PBE predicts that FeCoPtNi (R3m, rhombohedral) (remark: doubtful: the cell and its end members may not have kept one structure) has an energy of mixing from FeCo2Ni and FePt2Ni in the R3m structure of 42.12 meV/atom.